Calculated properties

Compound; Space group; Method; Nearest neighbours (Ti–O) [Å]; Nearest neighbours (Mo–O) [Å]; Nearest neighbours (Sr–O) [Å]
Sr4Ti3MoO12; C2/m; r2SCAN+U; 1.92; 1.98; 2.67